According to r2SCAN+U, Rb2UBr5F (Cm) has a Rb 4p PDOS per atom integrated over occupied states of 6.0, a normalized first moment of the occupied Rb 4p projected density of states about the VBM of -10.29 eV, a U 6d PDOS per atom integrated over occupied states of 1.7, a normalized first moment of the occupied U 6d projected density of states about the VBM of -3.06 eV, a U 5f PDOS per atom integrated over occupied states of 2.8 and a normalized first moment of the occupied U 5f projected density of states about the VBM of -0.77 eV.
At the r2SCAN+U level, tetragonal BiMnRuO6 (P42nm, tetragonal) shows a Ru 4d PDOS per atom integrated over occupied states of 5.7, a ruthenium 4d band centre (filled states only, Fermi level at zero) of -4.30 eV, an O 2p PDOS per atom integrated over occupied states of 4.9 and an oxygen 2p band centre (filled states only, Fermi level at zero) of -4.12 eV.